## RuCl2(CO)3 adsorbed on Ru/Si-terminated CsCl-type RuSi(110) precovered with 3.1 N(CH3)2 per nm², A = 0.97 nm²
rev-vdW-DF2 results
remark: the surface itself rearranges
maximum Ru–Cl bond distance in the adsorbate: 2.53 Å